Computed values

A C–Zn defect pair (CO–ZnGa) in β-Ga₂O₃ (space group #12) (net charge +3, O and Ga sites with O–Ga bond lengths of 1.84–1.94 Å (×3) and 1.84–1.87 Å (×4) respectively) was studied in r2SCAN meta-GGA, where its Bader charge of O (mean over 2 atoms 4.0 Å from the defect's centre) equals -1.29 e, its Bader charge of Ga (one atom 4.1 Å from the defect's centre) equals 1.97 e, its Bader charge of O (one atom 4.3 Å from the defect's centre) equals -1.28 e and its Bader charge of Ga (one atom 4.4 Å from the defect's centre) equals 1.92 e.

substitutional C on Si sites at the CoSi(001)/TiN(111) interface (B20 CoSi, N-terminated TiN) (area per solute 1.15 nm², supercell with 6:15 surface cells, rotation angle 0°, in-plane strains in TiN of 1.5% and -2.4%) was studied in r2SCAN meta-GGA (remark: this method missed its lab check; an idealized interface, with no sites tried inside the TiN; r2SCAN probably overstates its magnetism; may not be fully relaxed; the host has moments that may be an artifact; the interface was relaxed in a higher electronic state), where its Rice-Wang change in the work of separation per solute atom (negative if embrittling) (solute on the TiN fracture surface) equals 0.86 eV and its change in the work of separation per area (solute on the TiN fracture surface) equals 0.12 J/m².

Within ωB97X-D3(BJ), the Ga(C₂H₄)(C₂H₅)₂ + OH abstraction channel of the gas-phase O + Ga(C₂H₅)₃ reaction is found to have a reaction entropy at 298 K and 1 bar of 20.4 J/(mol K) and a zero-point contribution to the reaction enthalpy of -9.5 kJ/mol.

the gas-phase dissociative electron attachment e⁻ + S(NHMe)(NEtMe) → S(NHMe) + NEtMe⁻ was studied in PBE0-D3(BJ)//ωB97X-D3(BJ) (remark: not checked against measurements), where its thermochemical threshold energy at 0 K equals 1.51 eV.

The band of the O-H stretch of OH bonded to Si (one mode per cell) at the reacting site after the step (O)2Hf(NEtMe)2* + H2O → (O)2Hf(NEtMe)(OH)* + HNEtMe (earlier: Hf(NEtMe)4 binds at O-H and loses NEtMe as HNEtMe, then the grafted group loses NEtMe as HNEtMe to another O-H) on amorphous SiO₂ slab bearing 4.1 OH per square nanometer of surface (cell area 1.5 nm²) was studied in r2SCAN+rVV10 (remark: not checked against measurements; one small patch, and a learned potential made the glass; the product may have lower forms), where its infrared intensity (per cell, field normal to the surface) equals 27 km/mol.

A Ga atom (bonded to 4 O at 1.79 to 1.94 Å) in amorphous oxide with a metal composition of In:Ga:Zn = 2:1:2 (no defects, quench #7) was studied in LAK on r2SCAN geometries (remark: such values missed their lab check; a learned potential made the glass), where its quadrupole coupling C_Q of ⁷¹Ga equals 33.0 MHz.

Within RPBE//rev-vdW-DF2, NO adsorbed on CO-precovered Rh(111) with 9.9 CO per nm² (surface cell area 1.01 nm²) (remark: the same calculation in rev-vdW-DF2 missed its lab check on clean surfaces) is found to have an adsorption energy (negative if bound) of -1.15 eV and a change in adsorption energy from the clean surface (positive if weaker) of 0.86 eV.

A Lu–Y defect pair (LuHf–YHf) in baddeleyite-type HfO₂ (charge -1, spin 1/2, about C1 symmetry, nucleus: Lu with 7 O at 2.16 to 2.29 Å, part of the defect, 2.24 Å from the atom with the most spin) was studied in DD-PBE0 on HSE06 geometries (remark: this charge is never the stable one; the isotropic part lacks core polarization), where its isotropic ¹⁷⁵Lu hyperfine coupling a equals -31.4 MHz and its axial ¹⁷⁵Lu hyperfine coupling b (A∥ = a + 2b) equals 1.31 MHz.

Within ωB97X-D3(BJ), the transition state of the gas-phase oxidative addition Ir(hfac)(CO) + CH4 → IrH(hfac)(CH3)(CO) (singlet path, step 2 of 2; hfac: hexafluoroacetylacetonate) is found to have a C-H distance (bond that the reaction breaks) of 1.43 Å, a C-H Mayer bond order (bond that the reaction breaks) of 0.37, a Ir-C distance (bond that the reaction forms) of 2.16 Å, a Ir-C Mayer bond order (bond that the reaction forms) of 0.68, a Ir-H distance (bond that the reaction forms) of 1.59 Å and a Ir-H Mayer bond order (bond that the reaction forms) of 0.65.

the first intermediate in the aqueous cleavage of the Si-Si bond of SiF3-Si(SiH3)2GeH3 (a cluster model of SiGe) by HF2⁻ (3 further explicit waters, etchant at 1 mol/L, associative path; at this point: adduct) was studied in ωB97M-V/SMD//B3LYP-D4, where its Si-Si Wiberg bond order (bond to the leaving group) equals 0.86, its intrinsic atomic orbital charge on the central Si equals 1.73 e and its intrinsic atomic orbital charge on the leaving Si equals -0.24 e.

the gas-phase dissociative electron attachment e⁻ + InCl2(iPr-amd) → InCl2⁻ + iPr-amd (iPr-amd: N,N'-diisopropylacetamidinato) was studied in ωB97M-V//ωB97X-D3(BJ) (remark: not checked against measurements), where its thermochemical threshold energy at 0 K equals 0.38 eV.

Within rev-vdW-DF2, the band of the symmetric C-H stretch of CH3 bonded to Si (2 modes per cell) at the reacting site after the step SiMe3(NMe2) → SiMe3* + NMe2* on adsorbate-free MgO(100) (cell area 1.4 nm²) (remark: such values missed their lab check in r2SCAN+rVV10; the product may have lower forms) is found to have a harmonic wavenumber (intensity-weighted mean) of 2927 cm-1.